Computed values

compound & functional & result \\
\hline
F-43m BeS(111)B on P63/mmc Al5C3N(0001) & r²SCAN+rVV10 with HSE06 band edges & valence band step from Al$_{5}$C$_{3}$N to BeS -0.720 eV; conduction band step from Al$_{5}$C$_{3}$N to BeS 1.06 eV \\
R-3 MgTiO3(0001) on R-3 MnTiO3(0001) & r²SCAN+rVV10 with HSE06 band edges & valence band step from MnTiO$_{3}$ to MgTiO$_{3}$ -1.79 eV; conduction band step from MnTiO$_{3}$ to MgTiO$_{3}$ 0.123 eV \\
CdGeAs$_{2}$(110) (I$\bar{4}$2d)/Rb$_{2}$SnCl$_{6}$(110) (Fm$\bar{3}$m) & r²SCAN+rVV10 with HSE06 band edges & valence band step from Rb$_{2}$SnCl$_{6}$ to CdGeAs$_{2}$ 3.29 eV; conduction band step from Rb$_{2}$SnCl$_{6}$ to CdGeAs$_{2}$ -0.0353 eV \\
ZnSnAs$_{2}$(110) (I$\bar{4}$2d)/GaAs(110) (F$\bar{4}$3m) & r²SCAN+rVV10 with HSE06 band edges & valence band step from GaAs to ZnSnAs$_{2}$ 0.0940 eV; conduction band step from GaAs to ZnSnAs$_{2}$ -0.568 eV \\
InGaO$_{3}$(10$\bar{1}$2) (P6$_{3}$/mmc)/Ag$_{3}$PS$_{4}$(100) (Pmn2$_{1}$) & r²SCAN+rVV10 with HSE06 band edges & valence band step from Ag$_{3}$PS$_{4}$ to InGaO$_{3}$ -2.26 eV; conduction band step from Ag$_{3}$PS$_{4}$ to InGaO$_{3}$ -1.26 eV \\
CaS(100) (Fm$\bar{3}$m)/CuInSe$_{2}$(110) (I$\bar{4}$2d) & r²SCAN+rVV10 with HSE06 band edges & valence band step from CuInSe$_{2}$ to CaS -1.32 eV; conduction band step from CuInSe$_{2}$ to CaS 1.33 eV \\
SrCaSn(001) (Pnma)/InOF(100) (Fddd) & r²SCAN+rVV10 with HSE06 band edges & valence band step from InOF to SrCaSn 3.71 eV; conduction band step from InOF to SrCaSn 1.18 eV \\
Sr$_{3}$Ti$_{2}$O$_{7}$(001) (I4/mmm)/Sr$_{2}$TiO$_{4}$(001) (I4/mmm) & r²SCAN+rVV10 with HSE06 band edges & valence band step from Sr$_{2}$TiO$_{4}$ to Sr$_{3}$Ti$_{2}$O$_{7}$ 0.0916 eV; conduction band step from Sr$_{2}$TiO$_{4}$ to Sr$_{3}$Ti$_{2}$O$_{7}$ 0.00950 eV \\